Calculated properties

tetragonal RuPt5Pd4(110) in P4/mmm, slab thickness = 3.9 Å
functional: HSE
remark: doubtful: it includes the strain energy of another functional's geometry
surface energy: 1.9 J/m²

In5P2As2Sb in Cm, (010) surface, 8.6 Å film
functional: HSE
surface energy: 0.5 J/m²

orthorhombic RuNiCu(010) in Imm2, slab thickness = 3.6 Å
functional: DFT-LDA
remark: doubtful: it includes the strain energy of another functional's geometry
surface energy: 2.6 J/m²

trigonal Ga3N2P(11-20) in P3m1, slab thickness = 5.1 Å
functional: HSE12
remark: doubtful: it includes the strain energy of another functional's geometry
surface energy: 0.9 J/m²

TaIrAl in P-62m, (10-10) surface, 12.8 Å film
functional: GGA-PBEsol
surface energy: 2.8 J/m²

monoclinic ordered PdGe0.5Si0.5(100) in P21, slab thickness = 4.9 Å
functional: GGA-PBEsol
surface energy: 0.8 J/m²

C40 TiSi2 in P6222, (11-20) surface, 8.6 Å film
functional: GGA-PBEsol
surface energy: 2.0 J/m²

tetragonal SrRh2SiGe(110) in P4/nmm, slab thickness = 4.2 Å
functional: r2SCAN+SOC
remark: doubtful: it includes the strain energy of another functional's geometry
surface energy: 1.1 J/m²

tetragonal YRu4P2(001) in P42/mnm, slab thickness = 7.5 Å
functional: HSE
remark: doubtful: it includes the strain energy of another functional's geometry
surface energy: 2.4 J/m²

La2Pd6Al in R-3m, (10-11) surface, 9.6 Å film
functional: r2SCAN-L
remark: doubtful: it includes the strain energy of another functional's geometry
surface energy: 1.1 J/m²

orthorhombic Ni2MoGe3(010) in Pmc21, slab thickness = 8.8 Å
functional: PET-OMat-S (machine-learned potential)
surface energy: 2.1 J/m²

Ga5P3As2 in Imm2, (100) surface, 3.9 Å film
functional: HSE
surface energy: 0.6 J/m²

rhombohedral CaCu2Si(10-10) in R-3m, slab thickness = 5.9 Å
functional: GGA-PBEsol
surface energy: 1.5 J/m²

tetragonal TiNb2CN2(110) in I4/mmm, slab thickness = 4.3 Å
functional: GGA-PBEsol
surface energy: 1.6 J/m²

trigonal GaAl3AsSb3(11-20) in P3m1, slab thickness = 8.5 Å
functional: GGA-PBEsol
surface energy: 0.5 J/m²

trigonal CsHgInCl6(11-20) in P312, slab thickness = 6.8 Å
functional: r2SCAN+D3(BJ)+SOC
remark: doubtful: it includes the strain energy of another functional's geometry
surface energy: 0.2 J/m²

half-Heusler HfPtPb(110) in F-43m, slab thickness = 9.1 Å
functional: HISS
remark: doubtful: it includes the strain energy of another functional's geometry
surface energy: 1.8 J/m²

rhombohedral Ba2Pd6GaAl(11-20) in R-3, slab thickness = 10.0 Å
functional: HISS
remark: doubtful: it includes the strain energy of another functional's geometry
surface energy: 1.0 J/m²

monoclinic Y5Fe2(100) in C2/c, slab thickness = 7.7 Å
functional: r²SCAN
surface energy: 1.1 J/m²

monoclinic Ta2Mo(100) in C2/m, slab thickness = 8.0 Å
functional: r²SCAN
surface energy: 3.2 J/m²

hexagonal Au3Ag(0001) in P63/mmc, slab thickness = 4.8 Å
functional: MS0
surface energy: 0.8 J/m²

triclinic ordered In0.5Al0.5Se(100) in P-1, slab thickness = 4.9 Å
functional: r²SCAN
remark: doubtful: it includes the strain energy of another functional's geometry
surface energy: 0.1 J/m²

rhombohedral Au(0001) in R-3m, slab thickness = 21.4 Å
functional: PBEsol+D3(BJ)
remark: doubtful: it includes the strain energy of another functional's geometry
surface energy: 1.7 J/m²
observed: Au (Fm-3m): mean surface energy = 1.39 J/m² (polycrystal)

tetragonal WIr(110) in P4/mmm, slab thickness = 11.7 Å
functional: DFT-LDA
remark: doubtful: it includes the strain energy of another functional's geometry
surface energy: 3.9 J/m²

orthorhombic La3ScO6(010) in Amm2, slab thickness = 4.7 Å
functional: GGA-PBEsol
remark: doubtful: the cell's symmetry or starting geometry may have kept it from a lower structure
surface energy: 2.0 J/m²

orthorhombic Ti2As(001) in Pnma, slab thickness = 16.3 Å
functional: optB88-vdW
remark: doubtful: it includes the strain energy of another functional's geometry
surface energy: 1.9 J/m²

rhombohedral Mg2CdZn2Se5(11-20) in R3m, slab thickness = 8.2 Å
functional: HSE
surface energy: 0.4 J/m²

CrB-type MnB(001), slab thickness = 17.6 Å
functional: PET-OMat-S (machine-learned potential)
surface energy: 3.1 J/m²

tetragonal Pt2Au(110) in I4/mmm, slab thickness = 4.0 Å
functional: HSEsol
remark: doubtful: it includes the strain energy of another functional's geometry
surface energy: 2.0 J/m²

monoclinic Sc6As2S(110) in C2/m, slab thickness = 3.5 Å
functional: r²SCAN
surface energy: 1.4 J/m²

Ba4PoI4 in C2/m, (110) surface, 9.2 Å film
functional: r²SCAN
surface energy: 0.4 J/m²

rhombohedral Ag3Al(11-20) in R-3m, slab thickness = 5.8 Å
functional: r²SCAN
surface energy: 1.0 J/m²